Relaxed structures from a DFT study of N on O's site near the interface of Al2O3 on GaN(0001)

They can include metastable forms and reference structures, such as a clean host or a free molecule. Learned potentials proposed many of the starting structures, and made any amorphous part.

A periodic cell (Al52Ga75H4N76O78, charge +1), relaxed in r2SCAN:
285
Lattice="11.4785 0 0 -0.4415 11.47 0 -0.3313 -0.3754 23.6772" pbc="T T T"
N 7.869 5.494 0.043
N 0.816 10.08 0.031
N 8.751 2.453 0.114
N 2.535 4.011 0.076
N 10.961 4.786 0.123
N 6.544 0.169 0.238
N 0.346 1.686 0.194
N 4.758 6.274 0.156
N 6.961 8.556 0.153
N 3.908 9.357 0.205
N 1.688 7.06 0.259
N 10.047 7.835 0.313
N 9.17 10.895 0.295
Ga 5.163 1.482 0.673
Ga 2.165 2.2 0.7
Ga 7.363 3.734 0.68
Ga 4.321 4.471 0.748
Ga 10.483 3.008 0.774
Ga 1.229 5.24 0.807
Ga 9.581 6.001 0.811
Ga 6.562 6.746 0.776
Ga 3.482 7.561 0.831
Ga 0.348 8.356 0.843
Ga 5.674 9.829 0.842
Ga 2.548 10.628 0.756
Ga 10.983 11.333 0.806
Ga 8.307 0.731 0.859
Ga 8.687 9.09 0.894
N 5.179 1.436 2.664
N 2.109 2.197 2.672
N 10.497 2.967 2.724
N 7.39 3.723 2.678
N 4.304 4.487 2.712
N 1.221 5.257 2.749
N 6.523 6.782 2.734
N 2.536 10.616 2.715
N 10.952 11.366 2.746
N 8.281 0.685 2.785
N 9.604 6.009 2.76
N 3.432 7.554 2.764
N 0.349 8.325 2.777
N 8.712 9.087 2.815
N 5.641 9.848 2.772
Ga 3.426 0.93 3.346
Ga 5.633 3.208 3.335
Ga 6.5 0.178 3.374
Ga 0.348 1.691 3.358
Ga 8.719 2.479 3.373
Ga 2.544 3.971 3.36
Ga 10.934 4.743 3.391
Ga 7.831 5.492 3.366
Ga 4.758 6.266 3.367
Ga 1.665 7.037 3.401
Ga 10.049 7.798 3.395
Ga 6.948 8.56 3.415
Ga 3.862 9.349 3.38
Ga 0.79 10.105 3.412
Ga 9.173 10.877 3.405
N 6.498 0.162 5.324
N 3.407 0.92 5.307
N 0.329 1.678 5.316
N 8.719 2.457 5.33
N 5.626 3.208 5.301
N 2.524 3.97 5.322
N 10.921 4.737 5.345
N 7.824 5.505 5.32
N 4.741 6.277 5.323
N 1.645 7.03 5.349
N 10.038 7.797 5.347
N 3.848 9.341 5.331
N 6.943 8.571 5.357
N 0.766 10.092 5.356
N 9.164 10.865 5.355
Ga 4.298 4.486 5.929
Ga 8.266 0.667 5.963
Ga 5.169 1.429 5.951
Ga 2.084 2.185 5.965
Ga 10.488 2.947 5.973
Ga 7.388 3.725 5.957
Ga 1.203 5.247 5.983
Ga 9.585 6.012 5.966
Ga 6.51 6.783 5.968
Ga 3.413 7.554 5.96
Ga 0.32 8.306 5.99
Ga 8.716 9.075 5.987
Ga 5.613 9.85 5.971
Ga 2.527 10.612 5.98
Ga 10.928 11.372 5.992
N 8.257 0.649 7.917
N 5.152 1.42 7.904
N 2.067 2.176 7.928
N 10.486 2.929 7.934
N 7.388 3.724 7.914
N 4.29 4.492 7.881
N 9.564 6.006 7.918
N 6.506 6.799 7.92
N 3.397 7.558 7.914
N 0.307 8.292 7.946
N 8.712 9.066 7.943
N 5.596 9.851 7.923
N 2.505 10.605 7.934
N -0.111 -0.115 7.951
N 1.183 5.242 7.957
Ga 8.708 2.427 8.541
Ga 5.612 3.205 8.492
Ga 2.537 3.957 8.519
Ga 4.734 6.286 8.501
Ga 6.486 0.161 8.559
Ga 3.391 0.91 8.572
Ga 0.317 1.652 8.616
Ga 10.859 4.729 8.557
Ga 7.806 5.514 8.575
Ga 1.644 7.04 8.568
Ga 10.022 7.77 8.588
Ga 6.929 8.595 8.563
Ga 3.832 9.344 8.565
Ga 0.754 10.063 8.603
Ga 9.152 10.856 8.572
N 5.605 3.208 10.432
N 4.731 6.301 10.436
N 6.459 0.19 10.516
N 3.37 0.909 10.538
N 8.705 2.418 10.483
N 2.56 3.953 10.48
N 10.814 4.724 10.522
N 7.76 5.519 10.55
N 10.008 7.739 10.543
N 6.905 8.644 10.52
N 3.801 9.355 10.523
N 9.155 10.853 10.515
N 0.31 1.619 10.62
N 1.657 7.011 10.557
N 0.751 10.003 10.568
Ga 1.167 5.192 10.947
Ga 7.368 3.693 11.049
Ga 4.339 4.517 11.01
Ga 5.137 1.467 11.096
Ga 10.44 2.915 11.13
Ga 6.45 6.843 11.131
Ga 3.437 7.564 11.111
Ga 8.708 9.084 11.111
Ga 8.247 0.639 11.191
Ga 2.084 2.197 11.182
Ga 0.284 8.216 11.229
Ga 5.551 9.909 11.167
Ga 2.472 10.6 11.206
Ga -0.579 11.254 11.247
Ga 9.496 6.003 11.287
H 8.259 0.556 12.725
O 4.819 4.652 12.848
O 0.962 4.994 12.756
O 7.313 3.297 12.867
O 6.439 7.339 12.937
O 3.866 7.479 12.939
O 8.921 8.909 12.947
O 4.915 1.672 12.987
O 1.891 2.484 13.028
O 5.079 10.082 13.014
O -0.419 10.685 13.038
O 10.393 2.979 13.081
O 0.158 7.809 13.107
O 2.43 10.935 13.087
O 8.989 6.094 13.151
Al 5.643 3.215 13.736
Al 8.036 7.588 13.714
Al 4.498 0.011 13.825
Al 0.51 3.572 13.751
Al 4.099 5.943 13.834
Al 8.738 2.897 13.895
Al 0.861 6.362 13.854
Al 5.128 8.477 13.866
Al 10.432 9.15 14.054
Al 0.956 11.02 14.185
Al 2.817 2.448 14.562
O 2.458 5.981 14.562
O 8.696 1.33 14.766
O -0.223 5.316 14.869
Al 9.415 5.741 14.933
O 6.751 8.617 14.933
O 4.164 3.578 14.958
O 5.666 0.31 15.128
O 9.55 7.643 15.081
O 0.53 9.532 15.089
O 0.482 0.739 15.186
O 3.294 0.843 15.154
O 6.675 2.948 15.223
O 8.974 4.045 15.166
O 9.358 10.258 15.207
O 1.351 3.148 15.32
O 4.868 6.606 15.292
O 3.946 9.199 15.309
Al 10.186 0.502 15.387
Al 7.107 1.153 15.638
O 7.532 5.973 15.672
Al 7.877 9.645 15.944
N 2.865 8.432 16.149
Al 2.878 6.585 16.176
Al 6.415 7.266 16.183
Al 7.48 4.231 16.276
Al 4.616 0.907 16.536
Al 0.671 2.066 16.645
Al 0.99 8.827 16.648
Al 4.388 4.008 16.694
Al 0.102 5.316 16.652
O 1.071 6.85 16.692
O 7.316 11.116 16.652
O 10.381 1.601 16.779
O 9.902 5.902 16.954
Al 9.559 7.65 17.01
O 7.929 8.292 17.09
O 6.255 1.519 17.246
Al 4.123 9.24 17.151
O 3.885 2.42 17.287
O 3.251 5.263 17.343
O 5.963 4.532 17.372
O 10.774 8.868 17.366
O 0.225 3.758 17.499
O 5.386 8.009 17.467
O 4.096 10.919 17.609
O 8.565 3.893 17.75
O 1.604 1.393 18.04
Al 9.564 2.501 18.028
Al 7.199 0.417 18.144
O 1.59 9.732 18.304
Al 9.1 5.405 18.703
O 8.568 1.229 18.787
Al 3.346 2.342 18.97
O 9.68 7.24 19.015
Al 10.338 9.353 19.024
Al 1.616 -0.07 19.063
Al 5.927 4.612 19.208
Al 5.137 7.644 19.183
O 3.79 8.865 19.217
O -0.557 11.061 19.179
Al 2.929 5.356 19.317
O 5.998 10.841 19.341
O 10.658 2.246 19.427
Al 0.367 3.555 19.366
O 2.198 3.698 19.351
O 4.663 5.985 19.424
O 1.651 6.661 19.399
O 8.764 10.156 19.369
O 10.718 5 19.48
Al 4.194 10.758 19.481
O 3.402 0.62 19.628
Al 1.931 8.462 19.595
Al 9.964 0.542 19.675
O 4.868 3.235 19.685
O 7.559 5.215 19.709
Al -0.217 6.712 19.853
Al 7.209 9.7 19.89
O 6.574 8.116 19.978
O 0.12 8.545 20.058
O 1.597 -0.321 21.085
O 0.562 3.661 21.295
O 3.04 5.174 21.287
O 3.992 10.61 21.335
O 9.409 0.657 21.408
O 6.758 2.067 21.352
O 2.086 8.641 21.406
O 5.82 4.774 21.532
O 3.414 2.297 21.558
Al 5.265 2.93 21.57
O 8.983 3.859 21.579
O 10.806 6.351 21.584
Al 3.135 0.47 21.674
Al 7.619 5.135 21.661
O 8.04 6.922 21.748
O 4.831 7.661 21.669
O 7.301 9.775 21.659
O 10.064 9.271 21.771
Al 0.495 9.583 21.754
Al 8.376 2.135 21.906
Al 2.256 3.669 21.86
Al 10.626 4.534 21.916
Al 6.666 8.089 21.909
Al 4.484 5.898 21.972
Al 3.666 9 22.052
Al 9.639 7.545 22.17
Al 8.821 10.503 22.155
H 6.26 -0.236 22.895
H -0.015 1.29 22.85
H 1.353 6.703 22.915
N 3.093 0.506 23.644
N 5.27 2.863 23.649

A periodic cell (Al52Ga75H4N76O78, net moment 1 μB), relaxed in r2SCAN:
285
Lattice="11.4785 0 0 -0.4415 11.47 0 -0.3313 -0.3754 23.6772" pbc="T T T"
N 3.448 0.904 0.002
N 5.621 3.246 0.004
N 8.761 2.458 0.121
N 2.534 4.024 0.088
N 10.97 4.791 0.124
N 7.88 5.498 0.052
N 0.81 10.104 0.076
N 6.554 0.172 0.236
N 0.354 1.696 0.202
N 4.761 6.265 0.2
N 6.984 8.552 0.161
N 3.918 9.364 0.203
N 1.696 7.07 0.267
N 10.067 7.838 0.297
N 9.175 10.892 0.281
Ga 5.181 1.49 0.69
Ga 2.175 2.208 0.708
Ga 7.377 3.74 0.691
Ga 10.494 3.014 0.774
Ga 4.325 4.465 0.765
Ga 1.235 5.252 0.81
Ga 9.593 6.008 0.806
Ga 6.573 6.75 0.784
Ga 3.492 7.576 0.836
Ga 0.359 8.367 0.847
Ga 5.684 9.825 0.827
Ga 2.568 10.64 0.758
Ga 10.979 11.35 0.813
Ga 8.316 0.73 0.851
Ga 8.702 9.087 0.888
N 5.196 1.441 2.678
N 2.119 2.205 2.681
N 10.509 2.974 2.727
N 7.407 3.729 2.688
N 4.313 4.487 2.727
N 6.539 6.786 2.743
N 2.55 10.624 2.722
N 8.295 0.69 2.779
N 1.232 5.265 2.753
N 9.619 6.017 2.757
N 3.443 7.562 2.771
N 0.36 8.332 2.78
N 8.731 9.091 2.812
N 5.657 9.854 2.766
N 10.958 11.378 2.753
Ga 3.439 0.939 3.347
Ga 5.649 3.214 3.34
Ga 6.515 0.182 3.371
Ga 0.36 1.7 3.363
Ga 8.734 2.482 3.374
Ga 2.553 3.977 3.366
Ga 10.946 4.75 3.39
Ga 7.848 5.498 3.367
Ga 4.769 6.271 3.363
Ga 1.677 7.044 3.401
Ga 10.064 7.803 3.394
Ga 6.962 8.568 3.408
Ga 3.877 9.358 3.377
Ga 0.802 10.114 3.405
Ga 9.183 10.884 3.403
N 6.515 0.174 5.321
N 3.422 0.929 5.307
N 0.343 1.687 5.321
N 8.736 2.462 5.332
N 5.642 3.216 5.301
N 2.537 3.976 5.326
N 10.938 4.742 5.343
N 7.845 5.509 5.32
N 4.757 6.282 5.317
N 1.66 7.035 5.347
N 10.056 7.8 5.345
N 3.865 9.35 5.328
N 0.78 10.098 5.348
N 6.961 8.581 5.351
N 9.178 10.874 5.35
Ga 5.184 1.439 5.95
Ga 4.314 4.491 5.926
Ga 3.429 7.559 5.95
Ga 11.384 -0.092 5.988
Ga 8.282 0.674 5.965
Ga 2.1 2.192 5.971
Ga 10.503 2.956 5.977
Ga 7.402 3.729 5.957
Ga 1.219 5.252 5.986
Ga 9.605 6.015 5.967
Ga 6.527 6.788 5.954
Ga 0.339 8.313 5.985
Ga 8.738 9.084 5.975
Ga 5.631 9.864 5.963
Ga 2.541 10.621 5.971
N -0.092 -0.111 7.942
N 8.275 0.658 7.919
N 5.163 1.436 7.897
N 2.084 2.182 7.932
N 10.502 2.941 7.937
N 7.399 3.727 7.91
N 4.306 4.497 7.871
N 9.591 6.006 7.917
N 6.528 6.804 7.9
N 3.415 7.561 7.898
N 0.332 8.296 7.938
N 8.745 9.079 7.925
N 5.618 9.874 7.911
N 2.519 10.612 7.919
N 1.202 5.244 7.956
Ga 8.724 2.439 8.541
Ga 5.62 3.216 8.508
Ga 2.56 3.963 8.526
Ga 4.755 6.287 8.485
Ga 6.957 8.607 8.52
Ga 3.85 9.35 8.536
Ga 6.495 0.192 8.566
Ga 3.412 0.912 8.573
Ga 0.329 1.655 8.609
Ga 10.889 4.736 8.575
Ga 7.827 5.517 8.56
Ga 1.665 7.04 8.563
Ga 10.046 7.776 8.574
Ga 0.773 10.069 8.601
Ga 9.175 10.868 8.572
N 5.608 3.228 10.441
N 4.757 6.304 10.409
N 6.459 0.244 10.521
N 3.38 0.895 10.529
N 8.721 2.437 10.479
N 2.587 3.952 10.483
N 7.788 5.52 10.525
N 1.682 7.005 10.545
N 10.036 7.74 10.524
N 6.952 8.657 10.456
N 3.831 9.359 10.474
N 9.184 10.871 10.517
N 0.315 1.617 10.597
N 10.853 4.73 10.554
N 0.772 9.999 10.563
Ga 7.374 3.702 11.045
Ga 1.209 5.19 10.981
Ga 2.095 2.184 11.148
Ga 10.456 2.912 11.136
Ga 4.356 4.54 11.056
Ga 6.482 6.857 11.07
Ga 3.467 7.574 11.076
Ga 8.741 9.095 11.076
Ga 5.597 9.919 11.083
Ga 8.258 0.657 11.184
Ga 5.106 1.505 11.182
Ga 0.313 8.208 11.217
Ga 2.508 10.582 11.194
Ga 9.513 6.011 11.269
Ga -0.542 11.257 11.27
H 8.304 0.599 12.718
O 1.125 4.958 12.812
O 6.525 7.376 12.84
O 7.3 3.321 12.864
O 4.784 4.769 12.897
O 3.859 7.514 12.883
O 9.011 8.936 12.911
O 5.259 10.027 12.894
O 4.684 1.95 12.976
O 1.823 2.371 12.98
O 10.397 2.964 13.079
O 8.997 6.123 13.129
O 0.166 7.765 13.089
O -0.326 10.701 13.068
O 2.493 10.778 13.076
Al 5.606 3.301 13.746
Al 8.082 7.646 13.661
Al 0.544 3.511 13.757
Al 5.248 8.416 13.806
Al 8.723 2.882 13.887
Al 4.044 6.061 13.881
Al 0.84 6.326 13.876
Al 10.49 9.164 14.019
Al 4.078 10.95 13.991
Al 1.072 11.043 14.264
Al 2.94 2.321 14.384
O 2.436 6.176 14.709
O 8.675 1.318 14.769
O -0.277 5.213 14.804
O 6.928 8.623 14.849
Al 9.349 5.737 14.895
O 5.581 0.47 15.01
O 4.137 3.572 14.976
O 4.216 9.434 14.996
O 3.145 0.675 15.14
O 5.04 6.847 15.083
O 9.629 7.62 15.105
O 0.605 9.451 15.067
O 6.669 2.971 15.209
O 8.961 4.03 15.159
O 9.41 10.247 15.215
O 0.472 0.672 15.254
O 1.426 3.05 15.277
Al 10.177 0.496 15.389
Al 7.053 1.169 15.61
O 7.526 5.959 15.655
Al 7.925 9.651 15.935
Al 6.474 7.321 16.121
Al 7.454 4.227 16.265
Al 2.527 6.508 16.444
Al 4.535 0.879 16.498
Al 0.69 2.006 16.637
Al -0.12 5.131 16.597
Al 0.772 8.583 16.558
O 7.218 11.083 16.587
Al 4.327 3.956 16.699
O 0.744 6.68 16.667
Al 4.139 9.252 16.711
O 10.356 1.564 16.79
N 2.588 8.324 16.843
O 9.763 5.826 16.95
Al 9.542 7.6 17.06
O 7.934 8.29 17.082
O 6.173 1.488 17.209
O 3.807 2.372 17.283
O 5.913 4.518 17.337
O 3.196 5.2 17.381
O 5.363 8.083 17.358
O 10.756 8.883 17.428
O 0.201 3.666 17.466
O 4.015 10.834 17.479
O 8.502 3.822 17.751
Al 9.467 2.41 18.023
Al 7.054 0.335 18.114
O 1.493 1.453 18.181
O 8.47 1.124 18.745
Al 9.076 5.335 18.705
O 1.94 10.039 18.948
Al 3.355 2.37 18.996
O 9.671 7.191 18.987
Al 5.14 7.643 19.067
Al 10.297 9.334 19.111
Al 5.915 4.617 19.169
Al 1.552 0.072 19.325
Al 0.35 3.458 19.333
O 5.828 10.752 19.278
O -0.599 11.034 19.282
O 10.538 2.221 19.442
O 2.187 3.704 19.397
O 10.729 4.954 19.427
Al 2.945 5.349 19.387
O 4.682 5.977 19.378
O 1.657 6.637 19.394
O 8.696 10.113 19.391
Al 3.825 10.579 19.35
O 3.797 8.665 19.49
Al 9.869 0.493 19.675
O 3.401 0.739 19.715
O 4.859 3.266 19.68
O 7.546 5.182 19.706
Al 1.967 8.436 19.725
Al -0.206 6.668 19.813
Al 7.089 9.703 19.879
O 6.552 8.073 19.956
O 0.124 8.492 20.012
O 1.518 -0.167 21.259
O 0.549 3.611 21.297
O 3.046 5.198 21.314
O 3.882 10.592 21.324
O 9.351 0.637 21.41
O 6.757 2.097 21.364
O 10.8 6.315 21.55
O 1.997 8.613 21.543
O 3.453 2.352 21.635
Al 5.265 2.951 21.585
O 8.982 3.858 21.585
O 5.815 4.781 21.567
Al 3.173 0.51 21.702
Al 7.614 5.128 21.664
O 8.051 6.912 21.739
O 10.073 9.268 21.746
O 7.258 9.761 21.651
O 4.855 7.636 21.777
Al 0.497 9.651 21.821
Al 8.371 2.136 21.914
Al 2.249 3.679 21.865
Al 10.63 4.511 21.915
Al 6.656 8.064 21.896
Al 4.495 5.902 22.023
Al 3.653 8.98 22.021
Al 8.789 10.477 22.137
Al 9.657 7.527 22.15
H 6.258 -0.229 22.892
H 0.015 1.287 22.858
H 1.366 6.732 22.924

A periodic cell (Al52Ga75H4N76O78, charge -1), relaxed in r2SCAN:
285
Lattice="11.4785 0 0 -0.4415 11.47 0 -0.3313 -0.3754 23.6772" pbc="T T T"
N 3.464 0.924 0.027
N 5.641 3.256 0.028
N 8.775 2.463 0.124
N 2.541 4.034 0.102
N 10.979 4.805 0.109
N 7.895 5.507 0.057
N 3.92 9.362 0.107
N 0.832 10.124 0.074
N 6.567 0.179 0.227
N 0.368 1.71 0.208
N 4.773 6.267 0.212
N 7.003 8.557 0.155
N 1.703 7.081 0.252
N 10.085 7.855 0.277
N 9.203 10.893 0.263
Ga 5.199 1.499 0.697
Ga 2.187 2.219 0.719
Ga 7.394 3.749 0.696
Ga 2.602 10.638 0.728
Ga 8.332 0.726 0.833
Ga 10.507 3.029 0.766
Ga 4.334 4.472 0.771
Ga 1.242 5.268 0.801
Ga 9.608 6.025 0.792
Ga 6.583 6.759 0.78
Ga 3.503 7.6 0.801
Ga 0.377 8.385 0.83
Ga 5.671 9.823 0.774
Ga 11.001 11.363 0.809
Ga 8.715 9.095 0.875
N 5.207 1.449 2.687
N 2.126 2.213 2.694
N 10.517 2.984 2.725
N 7.417 3.737 2.697
N 4.32 4.494 2.737
N 6.547 6.793 2.744
N 5.658 9.858 2.736
N 2.564 10.629 2.709
N 8.305 0.693 2.77
N 1.238 5.276 2.75
N 9.628 6.029 2.751
N 3.449 7.574 2.752
N 0.367 8.342 2.771
N 8.739 9.1 2.804
N 10.967 11.387 2.753
Ga 3.448 0.941 3.343
Ga 5.657 3.222 3.343
Ga 6.524 0.181 3.358
Ga 0.366 1.71 3.364
Ga 8.742 2.485 3.37
Ga 2.557 3.988 3.367
Ga 10.952 4.761 3.386
Ga 7.858 5.508 3.365
Ga 4.772 6.283 3.353
Ga 1.686 7.056 3.389
Ga 10.072 7.813 3.388
Ga 6.965 8.58 3.392
Ga 3.886 9.364 3.367
Ga 0.816 10.122 3.395
Ga 9.192 10.89 3.398
N 6.518 0.177 5.316
N 3.425 0.934 5.309
N 0.344 1.694 5.325
N 8.738 2.466 5.333
N 5.644 3.222 5.307
N 2.537 3.984 5.33
N 10.939 4.75 5.343
N 7.848 5.516 5.322
N 4.758 6.29 5.314
N 1.662 7.042 5.342
N 10.059 7.807 5.343
N 6.962 8.59 5.343
N 3.869 9.356 5.324
N 0.784 10.105 5.344
N 9.18 10.88 5.35
Ga 4.314 4.499 5.927
Ga 3.43 7.567 5.949
Ga 11.387 -0.088 5.987
Ga 8.282 0.678 5.967
Ga 5.187 1.442 5.95
Ga 2.103 2.198 5.973
Ga 10.504 2.964 5.98
Ga 7.404 3.736 5.958
Ga 1.22 5.26 5.986
Ga 9.608 6.023 5.97
Ga 6.527 6.797 5.95
Ga 0.341 8.32 5.983
Ga 8.737 9.089 5.973
Ga 5.632 9.869 5.963
Ga 2.544 10.625 5.973
N -0.096 -0.108 7.943
N 8.268 0.662 7.924
N 5.161 1.439 7.902
N 2.082 2.188 7.936
N 10.499 2.948 7.943
N 7.395 3.733 7.912
N 4.301 4.503 7.873
N 9.589 6.011 7.922
N 6.524 6.811 7.899
N 3.41 7.566 7.899
N 0.327 8.302 7.937
N 8.739 9.082 7.926
N 5.613 9.879 7.914
N 2.516 10.615 7.924
N 1.199 5.251 7.958
Ga 8.719 2.444 8.545
Ga 5.614 3.221 8.513
Ga 2.555 3.971 8.534
Ga 4.75 6.294 8.49
Ga 6.951 8.612 8.529
Ga 3.846 9.353 8.547
Ga 6.489 0.193 8.581
Ga 3.408 0.915 8.58
Ga 0.326 1.658 8.614
Ga 10.888 4.743 8.588
Ga 7.821 5.523 8.564
Ga 1.66 7.046 8.57
Ga 10.043 7.781 8.581
Ga 0.769 10.071 8.608
Ga 9.171 10.87 8.575
N 5.596 3.232 10.445
N 4.747 6.31 10.412
N 6.445 0.242 10.541
N 3.369 0.898 10.537
N 8.712 2.442 10.481
N 2.576 3.959 10.489
N 7.777 5.524 10.527
N 1.671 7.012 10.547
N 10.027 7.743 10.53
N 6.939 8.662 10.463
N 3.821 9.358 10.487
N 9.175 10.872 10.519
N 0.305 1.616 10.599
N 10.852 4.737 10.571
N 0.762 9.998 10.57
Ga 7.361 3.706 11.049
Ga 1.207 5.202 11.011
Ga 10.45 2.913 11.141
Ga 4.346 4.548 11.07
Ga 6.469 6.861 11.087
Ga 3.454 7.572 11.096
Ga 8.729 9.095 11.086
Ga 5.582 9.915 11.118
Ga 8.25 0.659 11.188
Ga 5.09 1.512 11.2
Ga 2.083 2.19 11.157
Ga 0.303 8.207 11.24
Ga 2.497 10.584 11.209
Ga 9.499 6.016 11.285
Ga -0.552 11.254 11.28
H 8.308 0.605 12.721
O 1.173 4.993 12.845
O 6.496 7.386 12.848
O 7.278 3.315 12.864
O 4.773 4.79 12.903
O 3.81 7.489 12.902
O 8.988 8.93 12.914
O 5.211 10.001 12.926
O 4.646 1.987 12.981
O 1.798 2.387 12.981
O 10.384 2.972 13.076
O 8.96 6.118 13.128
O 0.147 7.754 13.108
O -0.344 10.689 13.073
O 2.466 10.777 13.086
Al 8.05 7.651 13.682
Al 5.58 3.322 13.752
Al 0.528 3.544 13.772
Al 8.708 2.879 13.879
Al 3.994 6.044 13.929
Al 0.845 6.343 13.944
Al 5.195 8.394 13.851
Al 10.466 9.153 14.039
Al 4.035 10.902 14.043
Al 1.045 11.028 14.28
Al 2.927 2.321 14.38
O 8.65 1.323 14.765
O -0.306 5.165 14.771
O 2.422 6.211 14.807
Al 9.308 5.733 14.899
O 6.888 8.634 14.861
O 5.556 0.453 15.013
O 4.097 3.612 14.967
O 4.121 9.398 15.042
O 3.123 0.672 15.148
O 8.915 4.027 15.148
O 5.029 6.852 15.078
O 9.571 7.616 15.092
O 0.594 9.439 15.082
O 6.622 2.969 15.217
O 9.377 10.246 15.202
O 0.444 0.663 15.261
O 1.41 3.041 15.279
Al 10.146 0.492 15.397
Al 7.025 1.167 15.611
O 7.483 5.966 15.655
Al 7.899 9.648 15.943
Al 6.428 7.337 16.148
Al 7.417 4.232 16.262
Al 4.518 0.854 16.517
Al 0.674 2.004 16.638
Al -0.156 5.111 16.567
Al 2.458 6.57 16.577
O 0.648 6.679 16.588
Al 0.762 8.576 16.593
O 7.231 11.101 16.591
Al 4.288 3.977 16.694
O 10.334 1.568 16.791
Al 3.927 9.184 16.764
O 9.724 5.799 16.906
Al 9.5 7.579 17.074
O 7.887 8.282 17.089
O 6.154 1.475 17.215
O 3.804 2.378 17.273
O 5.883 4.531 17.332
N 2.439 8.272 17.276
O 3.164 5.193 17.409
O 5.276 8.076 17.372
O 10.674 8.909 17.364
O 0.185 3.668 17.46
O 3.987 10.815 17.496
O 8.47 3.816 17.746
Al 9.451 2.418 18.026
Al 7.052 0.335 18.118
O 1.473 1.485 18.189
Al 9.063 5.321 18.704
O 8.46 1.134 18.755
O 9.631 7.119 18.947
Al 3.388 2.406 18.993
Al 5.121 7.669 19.092
Al 10.329 9.393 19.052
O 2 10.164 19.074
Al 5.906 4.641 19.158
Al 0.359 3.447 19.325
O 5.844 10.761 19.293
O -0.578 11.071 19.292
Al 1.566 0.147 19.377
O 10.528 2.227 19.44
O 2.196 3.689 19.425
O 10.706 4.918 19.442
Al 2.944 5.336 19.412
O 4.676 5.991 19.395
O 1.632 6.538 19.42
Al 1.989 8.416 19.396
O 8.715 10.128 19.369
Al 3.811 10.627 19.395
Al 9.871 0.508 19.672
O 3.426 0.821 19.75
O 4.873 3.289 19.686
O 7.535 5.17 19.712
O 3.844 8.71 19.678
Al -0.197 6.653 19.772
O 0.141 8.449 19.79
O 6.571 8.072 19.942
Al 7.111 9.7 19.864
O 1.513 -0.077 21.308
O 0.558 3.599 21.306
O 3.066 5.19 21.338
O 9.366 0.64 21.409
O 6.763 2.092 21.379
O 1.942 8.611 21.445
O 3.89 10.653 21.355
O 10.818 6.325 21.525
Al 5.28 2.964 21.596
O 8.986 3.859 21.587
O 5.831 4.777 21.591
O 7.315 9.742 21.637
Al 3.193 0.553 21.727
O 3.487 2.384 21.686
Al 7.625 5.13 21.658
O 8.078 6.911 21.733
O 10.15 9.271 21.694
O 4.897 7.612 21.79
Al 3.626 8.953 21.84
Al 0.566 9.694 21.812
Al 8.381 2.138 21.915
Al 2.258 3.684 21.875
Al 10.64 4.522 21.884
Al 6.678 8.058 21.884
Al 4.513 5.898 22.033
Al 9.69 7.538 22.123
Al 8.842 10.469 22.114
H 6.251 -0.206 22.881
H 0.045 1.299 22.863
H 1.368 6.753 22.908
